Calculated properties

With GGA-PBE, we obtain for ordered Sn0.5Ge0.5O2 (0 1 0) (space group Cmmm) (6.6 Å thick) a calculated band gap Eg of 1.3 eV.